First-principles data

Q: What does r2SCAN+rVV10 with HSE06 band edges give for a selenium-on-mercury antisite defect in cinnabar-type mercuric selenide (P3₂21) (under the most favorable growth conditions for the defect) (remark: further charges may be stable)?
A: The defect formation energy of the 0 charge state for E_F at the valence band edge is 0.76 eV.

Q: What does r2SCAN with HSE06 band edges give for interstitial boron in cubic boron nitride (remark: further charges may be stable)?
A: The number of unpaired spins in charge state +3 is 0.00, the number of unpaired spins in charge state +1 is 0.00, the number of unpaired spins in charge state 0 is 1 and the number of unpaired spins in charge state -1 is 0.00.